First-principles data

Within r2SCAN+rVV10, GaS (space group P-6m2, hexagonal) (at 300 kelvin) is found to have a third-order force as a percentage of the second-order force for classical thermal displacements of 16, a percent of heat-carrying phonon scattering due to four-phonon processes of 11 and a coherence contribution to lattice thermal conductivity in percent of 0.00.